First-principles data

DFT-r2SCAN run on substitutional Al replacing Hf at the monoclinic HfO2 (011) twin boundary, substitutional on Hf, 2.2 Å off the boundary plane, supercell charge -1, area per solute 1.13 nm² (remark: not checked against measurements; no finite-size charge correction; the two grains differ in potential) finished: segregation energy from a substitutional site in bulk HfO2 (negative if bound) = -0.52 eV